DFT results

molybdenum diselenide (MoSe2) (P-6m2), under 2 GPa pressure | DSH | onset of strong absorption (10 per μm) 2.053 eV | reflectance at 589 nm 41.57 % | refractive index at 589 nm 4.558 | extinction coefficient at 589 nm 0.559 | refractive index at 193 nm 1.582 | extinction coefficient at 193 nm 2.451 [measured: MoSe2 (2H, P63/mmc) at ambient pressure: refractive index 4.83 (at 750 nm, Kramers-Kronig reflectivity)]
Sn3PbO8 (Pm), -1% biaxial strain in the (001) plane | SCAN+rVV10 | onset of strong absorption (10 per μm) 2.668 eV | reflectance at 589 nm 17.81 % | refractive index at 589 nm 2.432 | extinction coefficient at 589 nm 0.240 | refractive index at 193 nm 1.940 | extinction coefficient at 193 nm 0.663
Mg2Cd2S2TeSe (Pm) | mTASK | onset of strong absorption (10 per μm) 4.492 eV | reflectance at 589 nm 12.11 % | refractive index at 589 nm 2.067 | extinction coefficient at 589 nm 0.000 | refractive index at 193 nm 2.033 | extinction coefficient at 193 nm 0.822
Cu2CdSiSe4 (I-42m), on the lattice of Cu2CdGeSe4 | r2SCAN | onset of strong absorption (10 per μm) 1.983 eV | reflectance at 589 nm 29.22 % | refractive index at 589 nm 3.229 | extinction coefficient at 589 nm 0.601 | refractive index at 193 nm 2.170 | extinction coefficient at 193 nm 1.803
Sr2ZrSnO6 (P4/mmm) | DD-PBE0 | onset of strong absorption (10 per μm) 6.464 eV | reflectance at 589 nm 9.642 % | refractive index at 589 nm 1.901 | extinction coefficient at 589 nm 0.000 | refractive index at 193 nm 2.388 | extinction coefficient at 193 nm 0.145
MgSb4O8 (P-1) | TM | onset of strong absorption (10 per μm) 2.352 eV | reflectance at 589 nm 25.18 % | refractive index at 589 nm 3.010 | extinction coefficient at 589 nm 0.098 | refractive index at 193 nm 1.659 | extinction coefficient at 193 nm 1.363
trirutile Bi2MgO6, -1% (001) biaxial strain | r2SCAN | onset of strong absorption (10 per μm) 2.210 eV | reflectance at 589 nm 19.91 % | refractive index at 589 nm 2.541 | extinction coefficient at 589 nm 0.391 | refractive index at 193 nm 1.819 | extinction coefficient at 193 nm 0.690
Al2Ga2ZnMgO8 (Imm2), -1.5% (001) biaxial strain | GW (G0W0 from r²SCAN) | onset of strong absorption (10 per μm) 6.981 eV | reflectance at 589 nm 6.947 % | refractive index at 589 nm 1.716 | extinction coefficient at 589 nm 0.000 | refractive index at 193 nm 1.990 | extinction coefficient at 193 nm 0.068
CdBa2Se2F2 (P-4m2), under +3.6% shear between [100] and [001] | mBJ | onset of strong absorption (10 per μm) 3.961 eV | reflectance at 589 nm 13.13 % | refractive index at 589 nm 2.136 | extinction coefficient at 589 nm 0.000 | refractive index at 193 nm 1.830 | extinction coefficient at 193 nm 1.507
zircon-type scandium vanadate | r²SCANh | onset of strong absorption (10 per μm) 4.768 eV | reflectance at 589 nm 14.59 % | refractive index at 589 nm 2.236 | extinction coefficient at 589 nm 0.000 | refractive index at 193 nm 2.568 | extinction coefficient at 193 nm 1.011
Cd2Zn2SSe3 (P-42_1m) | WC | onset of strong absorption (10 per μm) 2.479 eV | reflectance at 589 nm 24.61 % | refractive index at 589 nm 2.928 | extinction coefficient at 589 nm 0.327 | refractive index at 193 nm 1.956 | extinction coefficient at 193 nm 1.708
antimony oxychloride (SbOCl) (P4/nmm), lattice parameters set to SbOBr values | rev-vdW-DF2 | onset of strong absorption (10 per μm) 3.297 eV | reflectance at 589 nm 22.44 % | refractive index at 589 nm 2.800 | extinction coefficient at 589 nm 0.000 | refractive index at 193 nm 1.234 | extinction coefficient at 193 nm 1.889